[RPBE//rev-vdW-DF2] reaction CH₃C(C)C(C)CH₃* + O* → CH₃C(C)C(C)CH₂* + OH* on the Ru(10-11) surface (remark: not checked against measurements): reaction energy for separately adsorbed reactants and products = 0.95 eV
[rev-vdW-DF2//r2SCAN+rVV10] Mo(110) with 3.6×10¹⁴ Cl/cm² on its terrace, etch step *MoCl2 + *Cl → MoCl3(g) (the Mo is an adatom, and takes Cl from the terrace), cell area 1.12 nm² (remark: not checked against measurements): reaction energy, final state the adsorbed product in its most stable form found = 0.96 eV